Q: What does PBEsol give for the (10-10) surface of AlCu [R-3m] (5.6 Å film)?
A: The surface energy is 1.2 J/m2.

Q: What does rev-vdW-DF2 give for TaZrTe4 [P-3m1, no. 164]?
A: The unit-cell parameter a is 3.798 Å and the lattice parameter c is 13.48 Å.

Task: estimate the PBE result for B2 FeCo [Pm-3m, no. 221].
Answer: unit-cell parameter a 2.841 Å, volumetric mass density 8.315 g/cm³, average distance from each atom to its closest neighbor 2.460 Å and average distance between Fe and its 8 nearest neighbours 2.460 Å
In the lab, it shows a = 2.857 Å (CsCl type) and a density of 8.23 g/cm³ (wairauite, calculated from X-ray cell).

Q: What does r2SCAN give for a neutral Mg vacancy (site 1 of 2) in MgZn2O3 [Cm] (36-atom cell)?
A: The average outward breathing displacement of the defect's nearest neighbours is 0.215 Å and the maximum host-atom displacement is 0.234 Å.